DFT results

We ran r2SCAN ΔSCF on r2SCAN+rVV10 geometries on a surface Al atom (bonded to 6 Ni and 3 Al, and to Cl of the adsorbate; 0.1 Å above the adsorbate-free surface's top heavy atom; one of 4 alike) beside intact adsorbed HfCl4 on clean NiAl(110) (1.08 nm⁻² coverage) (remark: its lab check passed, but had no case like this) and found that its Al 2p3/2 chemical shift referenced to the substrate's own Al 2p3/2 line is 0.34 eV, its Al 2p3/2 XPS shift due to initial-state effects, measured from the substrate's own peak is 0.51 eV and its final-state contribution to the Al 2p3/2 core-level shift relative to the substrate peak is -0.17 eV.
When a surface Al atom (bonded to 3 O, and to C of the adsorbate; 0.3 Å above the adsorbate-free surface's top heavy atom) beside intact adsorbed Pt(MeCp)Me3 on clean α-Al2O3(0001) surface (0.73 nm⁻² coverage) is calculated with r2SCAN ΔSCF on r2SCAN+rVV10 geometries (remark: its lab check passed, but had no case like this), the Al 2p3/2 chemical shift referenced to the substrate's own Al 2p3/2 line is -0.55 eV, the Al 2p3/2 XPS shift due to initial-state effects, measured from the substrate's own peak is -0.48 eV and the final-state contribution to the Al 2p3/2 core-level shift relative to the substrate peak is -0.07 eV.
We ran r2SCAN ΔSCF on r2SCAN+rVV10 geometries on a surface Al atom (bonded to 6 Ru and 3 Al, and to Ti of the adsorbate; level with the adsorbate-free surface's top heavy atom) beside intact adsorbed Ti(NMe2)4 on bare RuAl(110) (coverage 1.00 per nm²) (remark: its lab check passed, but had no case like this) and found that its Al 2p3/2 chemical shift referenced to the substrate's own Al 2p3/2 line is 0.31 eV, its Al 2p3/2 XPS shift due to initial-state effects, measured from the substrate's own peak is 0.49 eV and its final-state contribution to the Al 2p3/2 core-level shift relative to the substrate peak is -0.18 eV.
We ran r2SCAN ΔSCF on r2SCAN+rVV10 geometries on an Al atom (bonded to 3 N, and to O of the surface) of intact adsorbed Al(NMe2)3 on α-cristobalite SiO2(101) with 4.9 single silanols per nm² (coverage 0.61 per nm²) (remark: not checked against measurements; at best metastable, as a reacted form is lower) and found that its core-level Al 2p3/2 binding-energy shift (relative to Al bonded to 3 N in gaseous Al(NMe2)3) is 0.50 eV, its initial-state part of the Al 2p3/2 shift (relative to Al bonded to 3 N in gaseous Al(NMe2)3) is 1.03 eV and its final-state (screening) part of the Al 2p3/2 shift (relative to Al bonded to 3 N in gaseous Al(NMe2)3) is -0.53 eV.